Calculated properties

With r2SCAN on HSE06 geometries, we obtain for C incorporated on the O sublattice paired with Sn incorporated on the Hf sublattice (C_O–Sn_Hf) in monoclinic HfO2 in P21/c (charge +1, spin 1/2, on the O site with 3 Hf at a mean 2.08 Å, about C1 symmetry, nucleus: O with 2 Hf at 1.99 to 2.10 Å and 1 Sn at 2.06 Å, 2.8 Å from the atom with the most spin) (remark: this charge is never the stable one; in a test radical the isotropic part was over 25% off the all-electron value) a ¹⁷O isotropic hyperfine coupling constant of -8.04 MHz and an A_dip(¹⁷O) (A∥ = A_iso + 2A_dip) of -3.70 MHz.
Calculations on the WN/o-ZrO2/WN stack in short circuit ((001)-oriented Pca2_1 film, N-terminated (0001) electrodes) (8 cation layers thick, NiAs-type WN strained to match the film, abrupt interfaces, single domain, polarization referenced to cubic fluorite) with PBEsol with a finer k-mesh on r2SCAN+rVV10 geometries (remark: the same calculation in HSE06 missed its lab check; the electrode is strained by up to 6.8%; an electrode reconstructed) yield a conduction-band offset from the electrode Fermi level (P away from the interface) of 0.94 eV, a Φ_n (P pointing toward the interface) of 2.90 eV and a p-type SBH (polarization into the interface) of 0.98 eV.
With HSE06 on r2SCAN geometries, we obtain for the recoil ejection of H from the surface of GaN(0001), with H on three in four of the top Ga atoms (kick along the outward normal to the H atom, which has 1 H-Ga bond to the surface and is outermost, 1.05 nm² cell at 0 K) (remark: not checked against measurements) an energy to remove a neutral H atom to infinity without relaxation of 3.50 eV.
Calculations on the solute Zn on the (111) surface of Cu in Fm-3m (unreconstructed, with the A step (close-packed, with a square microfacet), on the vicinal (557) surface with terraces 12.4 Å wide, one Zn per 7.6 Å of step, with Zn as an adatom on the terrace, in an hcp hollow) with PBEsol yield a Δz above the unrelaxed top layer of the terrace of 1.87 Å and a shortest Zn-Cu interatomic distance of 2.42 Å.
Calculations on interstitial N at the metastable form of the coincidence interface of IrAl(110) with O-terminated α-quartz SiO2(0001) (one solute atom per 1.27 nm², matched at 10:6 surface cells, rotated by 0°, SiO2 strained by 1.4% and -0.6%) with RPBE (remark: the same calculation in r2SCAN missed its lab check; an idealized interface, with no sites tried inside the SiO2; the partner has distorted; the clean interface may be only metastable; the conductor would break within itself first; the fracture surfaces are metastable; the bare oxygen-rich face may have a lower form) yield a Δ(2γ_int) per solute atom in the Rice-Wang model, solute on the IrAl fracture surface (negative = embrittling) of -0.60 eV.
Calculations on Be solute in ZrB2 in P6/mmm (rich limits from the elemental reference phases or the onset of spontaneous vacancy formation, neglecting secondary compound phases) with RPBE on r2SCAN geometries (remark: the same calculation in r2SCAN missed its lab check; may not be converged with the cell's size; this route is in doubt) yield an equilibrium E_a for Zr-vacancy-assisted diffusion from the ground-state site, Zr-rich of 14.07 eV and an equilibrium E_a for Zr-vacancy-assisted diffusion from the ground-state site, B-rich of 6.60 eV.
With HSE06, we obtain for H interstitial in amorphous In-Ti-O (In:Ti = 5:1) (site-averaged) (remark: a learned potential made the glass; not checked against measurements; leaves out levels buried in the valence band, so may be too shallow; some of its traps are shallow in r2SCAN, and may ionise in a larger cell) an occupied Kohn–Sham defect level relative to the CBM, q = -1, hydroxyl beside two trapped electrons of -1.00 eV.
With HSE06 ΔSCF on r2SCAN+rVV10 geometries, we obtain for a surface Zn atom (bonded to 4 O; 1.4 Å below the adsorbate-free surface's top heavy atom) beside the adsorbed product of the step OH* + NH3 → NH2* + H2O on hydroxylated wz-ZnO(0001) (5.6 μ-OH nm⁻²) (adsorbed at a surface density of 0.92 × 10¹⁴ per cm²) (remark: the slab has an unscreened polarization field; the slab's own field lowers the top's lines by roughly 0.2 eV against the substrate's; the product may have lower forms) a Zn 2p3/2 binding energy shift relative to the substrate peak of 0.78 eV.
Calculations on a Pca2_1 Hf0.5Zr0.5O2 (011) slab in vacuum (8 cation layers) (P along c, Hf and Zr ordered on alternate planes, 1 NH substituted for as many O per 37 Å² on each face) with r2SCAN+rVV10 (remark: not checked against measurements; it may have no barrier to the lower form; only metastable) yield a deviation of the cation interplanar spacing d_7,8 from its bulk value (planes indexed from the surface with positive polarization charge) of -13.3 %.
With HSE06, we obtain for Mo on Zr's site in monoclinic ZrO2 in P21/c (in its lowest form at each charge) (remark: the supercell may bias an open shell's anisotropy; not checked against measurements) a rate of change of formation energy with (001) in-plane biaxial tensile strain at charge 0 of 50 meV/% and a dE_f/dε (uniaxial stress ∥ [100], tensile ε > 0, q = 0) of 11 meV/%.
With r2SCAN with HSE06 band edges, we obtain for Sn incorporated on the Zn sublattice (Sn_Zn) in ZnMgO2 in Pmc21 (ordered alloy, at the chemical-potential limit that minimizes the defect formation energy, μ_Sn = 0 eV and μ_Zn = -0.43 eV referenced to the elements) (remark: the host itself is unstable; the chemical potentials are unsure; not checked against measurements) a charge-state +1 formation energy (E_F at the VB maximum) of -1.30 eV and a charge-state 0 formation energy (E_F at the VB maximum) of 1.82 eV.
With r2SCAN+rVV10, we obtain for the reaction Zr(CH3CN)* + CH3CN(g) → Zr(CH3CN)2* at the added Zr atom (originally bonded to 6 F) on β-ZrF4(100) decorated with a single ZrF4 unit (1.54 nm² surface cell) (remark: not checked against measurements) a ΔE of ligand uptake of -1.31 eV.